Calculated properties

We ran r²SCAN on Sr3Zn2Sn4 (C2/m) and found that its L* is 75, its a* value is 0.00, its b* is 2 and its metric chroma C*_ab is 2. When Sc2Fe3Ir (P63/mmc) is calculated with r²SCAN, the L* is 77, the a* value is 5, the b* is 4 and the metric chroma C*_ab is 6. When BaPd2In9 (P6/mmm) is calculated with r²SCAN, the L* is 89, the a* value is 0.00, the b* is 0.00 and the metric chroma C*_ab is 1. When TbCo4B (P6/mmm) is calculated with r²SCAN, the L* is 81, the a* value is 1, the b* is 4 and the metric chroma C*_ab is 4. When MgAg2ZnAl (P3m1) is calculated with r²SCAN, the L* is 78, the a* value is -4, the b* is -5 and the metric chroma C*_ab is 6. When Y3Zn3Ga8 (Immm) is calculated with r²SCAN, the L* is 82, the a* value is -1, the b* is -1 and the metric chroma C*_ab is 1. We ran r²SCAN on La3Mg2Au2Si4 (Immm) and found that its L* is 77, its a* value is -1, its b* is 1 and its metric chroma C*_ab is 1. We ran r²SCAN on ScMgAuSn (Pmmm) and found that its L* is 79, its a* value is -1, its b* is 1 and its metric chroma C*_ab is 1. When SrNbP (P4/nmm) is calculated with r²SCAN+rVV10, the L* is 68, the a* value is 0.00, the b* is -1 and the metric chroma C*_ab is 2. When Y4Rh2In5 (P2/m) is calculated with r²SCAN, the L* is 80, the a* value is 3, the b* is 10 and the metric chroma C*_ab is 10. When La4CoSnSb (Cmcm) is calculated with r²SCAN, the L* is 73, the a* value is -2, the b* is 4 and the metric chroma C*_ab is 5. We ran r²SCAN+rVV10 on Hf2Te3 (C2/m) and found that its L* is 68, its a* value is 1, its b* is 3 and its metric chroma C*_ab is 3. When Mg6CuGa (I4/mmm) is calculated with r²SCAN, the L* is 95, the a* value is 0.00, the b* is 0.00 and the metric chroma C*_ab is 1. When CuAgAu2 (Pmm2) is calculated with r²SCAN, the L* is 85, the a* value is 3, the b* is 8 and the metric chroma C*_ab is 9. When Sr2AgAuBi2 (P-6m2) is calculated with r²SCAN+rVV10, the L* is 80, the a* value is -2, the b* is 1 and the metric chroma C*_ab is 2. We ran r²SCAN on Sc5Mg4Hf (P4/mmm) and found that its L* is 79, its a* value is 2, its b* is 2 and its metric chroma C*_ab is 3. We ran r²SCAN on Sc2Ga2Sn (P4/mbm) and found that its L* is 80, its a* value is -2, its b* is 1 and its metric chroma C*_ab is 2. We ran r²SCAN on Co2NiGe (P4/mmm) and found that its L* is 83, its a* value is 3, its b* is 1 and its metric chroma C*_ab is 3. When TmRuGa3 (Pm-3m) is calculated with r²SCAN, the L* is 78, the a* value is -1, the b* is 4 and the metric chroma C*_ab is 4. When La2Rh2AuSi3 (Amm2) is calculated with r²SCAN, the L* is 72, the a* value is 1, the b* is 2 and the metric chroma C*_ab is 2. When CaLa2Pd4As4 (Pmmm) is calculated with r²SCAN, the L* is 70, the a* value is 1, the b* is -3 and the metric chroma C*_ab is 4. We ran r²SCAN on VRuIrAl (F-43m) and found that its L* is 80, its a* value is 0.00, its b* is 1 and its metric chroma C*_ab is 1. We ran r²SCAN on MgRu2Sb (Fm-3m) and found that its L* is 73, its a* value is -4, its b* is -3 and its metric chroma C*_ab is 5. When LaCoAl5 (P4/mmm) is calculated with r²SCAN, the L* is 77, the a* value is -3, the b* is -5 and the metric chroma C*_ab is 6. When Y5HfN6 (C2/m) is calculated with r²SCAN, the L* is 48, the a* value is -8, the b* is -15 and the metric chroma C*_ab is 17. When CaPt4B (P6/mmm) is calculated with r²SCAN, the L* is 80, the a* value is 1, the b* is 6 and the metric chroma C*_ab is 6. We ran r²SCAN on HfPd2Zn (Pmmn) and found that its L* is 75, its a* value is 1, its b* is 1 and its metric chroma C*_ab is 1. We ran r²SCAN on MgCu2Au8 (C2/m) and found that its L* is 85, its a* value is 4, its b* is 14 and its metric chroma C*_ab is 15. We ran r²SCAN on CoIrCuGe (F-43m) and found that its L* is 78, its a* value is -2, its b* is 5 and its metric chroma C*_ab is 5. When Hf4Rh3Cu (I4/mmm) is calculated with r²SCAN, the L* is 73, the a* value is 4, the b* is 18 and the metric chroma C*_ab is 18. When MoGaGe (Fdd2) is calculated with r²SCAN, the L* is 76, the a* value is -3, the b* is 7 and the metric chroma C*_ab is 7. We ran r²SCAN+rVV10 on ordered Sr4As0.5P2.5 (I-4) and found that its L* is 52, its a* value is 1, its b* is -20 and its metric chroma C*_ab is 20.